Within hybrid DFT (HSE06), O at an interstitial site in low-density amorphous InGaZnO4, ρ = 4.75 g cm⁻³ (site with a peroxo group for q = 0, binding Ga (1.91 Å) and Zn (2.03 Å) through one O, Ga (1.89 Å) and Zn (2.20 Å) through the other) (remark: a learned potential made the glass; not checked against measurements, and a related check on crystals missed; a single hole may be bound too weakly; one site in one model; a lower form of another sort isn't counted) is found to have a transition level below conduction band (0/-1) of 0.51 eV, a transition level below conduction band (-1/-2) of 1.47 eV, a transition level above valence band (0/-1) of 2.20 eV and a transition level above valence band (-1/-2) of 1.24 eV.